DFT results

With r2SCAN, we obtain for Sr2AuGa3 (space group Pmm2, no. 25) a N(E_F) including spin-orbit coupling of 0.29 per eV per atom. Calculations on Tl2AgYBr6 (space group P21/c, no. 14) with r2SCAN+rVV10 yield a minimum Y–Br interatomic distance of 2.78 Å, a minimum Ag–Br interatomic distance of 2.82 Å and a minimum Tl–Br interatomic distance of 3.28 Å. Calculations on Li3Nb2VO6 (space group C2/m, no. 12) with r2SCAN+U shifted to the HSE06 gap yield a refractive index at 33° from [001] at a wavelength of 589 nm of 2.07, a refractive index n at 49° from [100] (λ = 589 nm) of 2.84 and a refractive index along the b axis at 589 nm of 5.52. With r2SCAN+U, we obtain for orthorhombic CrVO4 (space group Cmcm, no. 63) a number of electrons in occupied 3d states per Cr atom of 4.0, a barycentre of the filled part of the Cr 3d band referenced to the valence band edge E_v of -2.17 eV, a number of electrons in occupied 3d states per V atom of 2.9, a barycentre of the filled part of the V 3d band referenced to the valence band edge E_v of -3.88 eV, a number of electrons in occupied 2p states per O atom of 4.8 and a barycentre of the filled part of the O 2p band referenced to the valence band edge E_v of -3.17 eV. Calculations on Y6CoRh2 (space group P21/c) with r2SCAN yield a minimum Y–Co interatomic distance of 2.57 Å and a minimum Y–Rh interatomic distance of 2.77 Å. With r2SCAN, we obtain for MgCuP (space group P4/nmm, no. 129) an elastic tensor component C11 of 190 GPa, an elastic tensor component C12 of 25.4 GPa, an elastic tensor component C13 of 74.9 GPa, an elastic tensor component C33 of 171 GPa, an elastic tensor component C44 of 66.0 GPa and an elastic tensor component C66 of 20.3 GPa. With r2SCAN, we obtain for KBa2AcO4 (space group P2/m, no. 10) an E_hull of 61 meV atom⁻¹, an E_coh per atom of 5.18 eV/atom, a D_calc of 6.18 g/cc and a heat of formation with spin-orbit effects included of -2.706 eV/atom. With r2SCAN, we obtain for Ag4Sb (space group I4/m, no. 87) an elastic tensor component C16 of -7.8 GPa.